* non-polar orthorhombic (Pbcn) HfO2 with Sc on 6.25% of the cation sites and Ta on 6.25% of the cation sites, stress-free, one quasi-random Hf28Sc2Ta2O64 cell: r²SCAN (remark: not checked against measurements) energy above the polar orthorhombic phase (Pca2_1) 8.8 meV per formula unit
* amorphous oxide of Ga and Zn in the atomic ratio 5:1, O atom (bonded to 2 Ga and 1 Zn; 2.18 Å from the defect) at an O vacancy (charge +2; the missing O was bonded to 3 Ga and 1 Zn; nearest metals Ga at 2.1 Å, Ga at 2.3 Å, Ga at 2.8 Å, Zn at 2.9 Å and Ga at 3.1 Å): HSE06 on r²SCAN geometries (remark: such values missed their lab check; a learned potential made the glass; includes a lasting rearrangement of the glass) C_Q (e²qQ/h) of ¹⁷O 4.72 MHz
* amorphous InGaZnO4, Zn atom (neighbours O at 1.96, 1.96 and 1.99 Å; H at 1.60 Å; nearest metal Ga at 2.91 Å; 1.6 Å from the defect) at an O vacancy holding two H (charge 0; as two H on metals; the missing O was bonded to 3 In and 1 Zn; nearest metals Zn at 1.9 Å, In at 2.2 Å, In at 2.2 Å, In at 2.3 Å and Zn at 3.0 Å): HSE06 on r²SCAN geometries (remark: such values missed their lab check; a learned potential made the glass) QCC C_Q for Zn-67 -12.9 MHz, EFG asymmetry parameter η 0.60
* SrMg2 Laves phase, r2SCAN-relaxed structure: HSE06 + Boltzmann transport with a constant mean free path (remark: the same calculation in r2SCAN missed its lab check) 295 K Hall concentration (unsigned, from the mean Hall coefficient) 0.754 ×10²² cm⁻³, Hall mobility at 295 K normalized to a 1 nm mean free path 4.09 cm²/Vs